Compound & Symmetry & Case & Method & Result \\
\hline
YSc$_{3}$Pd$_{8}$Cu$_{4}$ & Immm, no. 71 & - & PBEsol & density of states N(E) averaged over approximately E$_{F}$ ± 0.4 eV 0.326 states/eV per atom; excess enthalpy over a mechanical mixture of I4/mmm ScPd$_{2}$Cu and I4/mmm YPd$_{2}$Cu 4.580 meV/atom \\
antiperovskite Ni$_{3}$InN & - & - & HSE12 & density of states N(E) averaged over approximately E$_{F}$ ± 0.4 eV 0.163 states/eV per atom \\
Rh$_{2}$Au$_{3}$Zn$_{4}$ & P$\bar{3}$m1, no. 164 & neutral Au-site vacancy (VAu) (next to 3 Au, 4 Rh and 7 Zn), 36-atom cell & LDA & density of states N(E) averaged over approximately E$_{F}$ ± 0.4 eV 0.280 states/eV per atom \\
ZrTi$_{2}$Te$_{6}$ & P$\bar{3}$1m, no. 162 & - & LDA & density of states N(E) averaged over approximately E$_{F}$ ± 0.4 eV 0.515 states/eV per atom \\